Ag_Si in 4H-silicon carbide [P6_3mc] (4H polytype, charge 0, spin 3/2, on the hexagonal site of Si, about C3v symmetry, nucleus: Si with 4 C at 1.88 to 1.89 Å, 6.18 Å from the atom with the most spin, mean of 3 alike) was studied in DD-PBE0 on HSE06 geometries (remark: the isotropic part lacks core polarization), where its isotropic ²⁹Si hyperfine coupling a equals -0.83 MHz and its axial ²⁹Si hyperfine coupling b (A∥ = a + 2b) equals -0.31 MHz.

Within HSE06, the Se_Si–Au_Si center in c-silicon (charge +1, spin 1, about C3v symmetry, nucleus: Si with 4 Si at 2.35 to 2.36 Å, 7.71 Å from the atom with the most spin, mean of 6 alike) (remark: the ground state is unsure; the isotropic part lacks core polarization) is found to have an isotropic ²⁹Si hyperfine coupling a of -3.55 MHz and an axial ²⁹Si hyperfine coupling b (A∥ = a + 2b) of -1.04 MHz.